First-principles data

| Crystal | Space group | System | Functional | Calculated band gap [eV] |
|---|---|---|---|---|
| SrRhZn (010) surface | #62 | film thickness 9.0 Å | optB88-vdW | 0.0 |
| HfRhAs | - | thin (10-10)-oriented layer, slab thickness of about 11 Å, indexed in the ordered cell, Hf atoms nearest the surface replaced with Cr | HSE06 | 0.0 |
| La4YSn3 (101) surface | #140 | film thickness 13.9 Å | HSE06 | 0.0 |
| Zr2Ti3RuN6 (010) surface | #12 | film thickness 9.2 Å | SG4 | 0.0 |
| Ag2GaBO4 | #82 | - | TASK | 1.5 |
| Au2Cu8Ge | - | thin (100)-oriented layer, with a thickness of about 13 Å, orientation given in the ordered crystal's own axes | v2-sregTM | 0.0 |
| CoPt2O6 | - | thin (10-10)-oriented layer, slab thickness of about 13 Å, indexed in the ordered cell, O atoms nearest the surface replaced with Se | HSE03 | 0.0 |
| TiNiSi-type LaPdSn | - | - | HSEsol | 0.0 |